GGA-PBEsol predicts that the band of the Ru-O stretch of OH bonded to Ru (mixed with the skeletal bend at C bonded to O and Ru; skeletal bend at Ru bonded to two C and three O; one mode per cell) at the reacting site after the step O-Ru(C5H5)(CO)2* + H2O → O-Ru(OH)(CO)2* + CpH (earlier: RuCpEt(CO)2 binds at O-H and loses Et as C2H6) on (101)-oriented alpha-cristobalite SiO2 with 4.9 Q3 Si-OH surface sites per nm² (A_cell = 1.6 nm²) (remark: not checked against measurements; the product may have lower forms; less sure, as it couples to atoms that were held) has an infrared intensity (per cell, field normal to the surface) of 9.7 km/mol.